Simulation summary

a 4-atom Bi cluster on bare NiAl(110), lowest heaped or upright form
functional: r²SCAN+rVV10
shortest Bi-Bi bond length in the cluster: 3.02 angstrom
minimum distance to surface Ni atoms: 2.60 angstrom
Σq_Bader over the cluster atoms: -0.13 e
net Hirshfeld spin moment of the cluster: 0.0 μ_B
binding energy of the cluster to the surface, relative to the free cluster in the same frozen geometry (positive if bound): 5.21 eV